{"formula": "Ca2TeSe", "sg": "R-3m", "case": "at 300 K", "xc": "r2SCAN+rVV10", "κL along a in a single 100 nm grain [W m-1 K-1]": 4.4, "grain-interior phonon thermal conductivity parallel to b at 100 nm grain size [W m-1 K-1]": 4.4, "κL ∥ c (within one 100 nm grain) [W m-1 K-1]": 4.2}